Task: estimate the PBEsol result for ScNi3Al4 (Im-3m).
Answer: ρ_calc 5.028 g cm⁻³, average nearest-neighbor distance 2.603 Å, lattice constant a 6.012 Å, average distance from Sc to its 8 nearest neighbors 2.603 Å and average distance from Ni to its 8 nearest neighbors 2.603 Å

Q: What does r2SCAN+D4 give for Al5N2P3 (Imm2) (remark: doubtful: it includes the strain energy of another functional's geometry)?
A: The ΔEf is -0.92 eV per atom.

Task: estimate the r2SCAN result for NbSiBi (P4/nmm).
Answer: ΔEf -0.22 eV per atom

Task: estimate the PBEsol result for SrHfP2O8 (P-3).
Answer: elastic stiffness c13 35.19 GPa, elastic stiffness c33 93.49 GPa, elastic stiffness c44 48.71 GPa, Poisson's ratio (Hill) 0.215, polycrystalline longitudinal elastic wave velocity vl 4.942 km s⁻¹ and transverse wave speed cT in a polycrystalline solid 2.979 km s⁻¹